Simulation summary

Q: What does rev-vdW-DF2 give for atomic I coadsorbed with acetylacetonate on Ir(111) (acac preadsorbed at 3.1 per nm²) (1.61 nm² cell, acac: acetylacetonate) (remark: the layer has a lower arrangement that the search missed; the search may have missed a lower arrangement of the layer)?
A: The total net Bader charge summed over the adsorbate atoms is -0.10 e, the change in work function due to adsorption is 0.13 eV and the harmonic ν_max of the adsorbate is 109 1/cm.